Calculated properties

A Cd dopant on a C site (CdC) in CN$_4$Si$_2$ [#41] (growth conditions Δμ_Cd = -0.08 eV and Δμ_C = 0 eV, measured from the elemental solids or gases) was studied in r2SCAN with HSE06 band edges (remark: the host itself is unstable; the chemical potentials are unsure; not converged with the cell's size; not checked against measurements), where its formation energy at the VBM for charge state +2 equals 0.93 eV, its formation energy at the VBM for charge state +1 equals 2.52 eV, its formation energy at the VBM for charge state 0 equals 3.77 eV, its formation energy at the VBM for charge state -1 equals 7.82 eV, its formation energy at the VBM for charge state -2 equals 10.59 eV and its E$_{form}$ (E$_F$ at midgap) equals 3.77 eV. A Ge dopant on a Ga site (GeGa) in ordered Ga$_{0.75}$Al$_{0.25}$P [#215] (chemically ordered alloy, growth conditions giving the lowest formation energy, Δμ(Ge) = 0 eV, Δμ(Ga) = -1 eV with respect to elemental Ge and Ga) was studied in r2SCAN with HSE06 band edges (remark: not checked against measurements), where its formation energy at the VBM for charge state +1 equals -0.92 eV, its formation energy at the VBM for charge state 0 equals 1.19 eV and its E$_{form}$ (E$_F$ at midgap) equals 0.23 eV. A Pd dopant on an In site (PdIn) in InN (growth conditions Δμ_Pd = -1.53 eV and Δμ_In = 0 eV, measured from the elemental solids or gases) was studied in r2SCAN with HSE06 band edges (remark: an unsure finite-size correction; a lower state may be missing; not checked against measurements), where its formation energy at the VBM for charge state +3 equals 3.92 eV, its formation energy at the VBM for charge state +2 equals 4.31 eV and its E$_{form}$ (E$_F$ at midgap) equals 4.94 eV. A B dopant on a Te site (BTe) in Bi$_3$SbTe$_6$ [#166] (ordered alloy structure, 3a position with 6 bonds to Bi averaging 3.26 Å in the host, growth conditions minimizing the defect formation energy, μ − μ(element) = 0 eV for B and -0.22 eV for Te) was studied in r2SCAN+rVV10 with HSE06 band edges (remark: an unsure finite-size correction; not checked against measurements), where its formation energy at the VBM for charge state +5 equals 2.46 eV. A Ni dopant on an Al site (NiAl) in ordered AlSb$_{0.125}$As$_{0.875}$ [#216] (ordered-alloy host, Wyckoff position 16e, coordinated by 3 As and 1 Sb (mean bond length 2.49 Å), growth limit most favourable to the defect, Δμ(Ni) = -0.8 eV, Δμ(Al) = -0.54 eV vs. the elemental phases) was studied in r2SCAN with HSE06 band edges (remark: the defect may not keep this charge in a larger cell; not checked against measurements), where its formation energy at the VBM for charge state +2 equals 2.72 eV. A Mn dopant on a Pb site (MnPb) in galena (PbS) [#225] (at the chemical-potential limit giving the lowest formation energy, Δμ(Mn) = -0.99 eV, Δμ(Pb) = 0 eV (elemental references)) was studied in r2SCAN+rVV10 with HSE06 band edges (remark: not checked against measurements), where its formation energy at the VBM for charge state 0 equals 0.56 eV and its E$_{form}$ (E$_F$ at midgap) equals 0.56 eV. Within r2SCAN+rVV10 with HSE06 band edges, interstitial Au in rhombohedral Bi2Te3 [R-3m] (in the growth that favours it most, with chemical potentials relative to the elements of 0 eV for Au) (remark: a lower state may be missing; not checked against measurements) is found to have a formation energy at the VBM for charge state +1 of 0.38 eV, a formation energy at the VBM for charge state -1 of 2.01 eV and an E$_{form}$ (E$_F$ at midgap) of 0.80 eV. A Be dopant on a Ge site (BeGe) in alpha-quartz GeO$_2$ [#152] (at the chemical-potential limit giving the lowest formation energy, Δμ(Be) = -4.99 eV, Δμ(Ge) = -3.08 eV (elemental references)) was studied in r2SCAN with HSE06 band edges + a polaron self-interaction correction (remark: not checked against measurements), where its formation energy at the VBM for charge state -1 equals 6.55 eV and its E$_{form}$ (E$_F$ at midgap) equals 3.81 eV.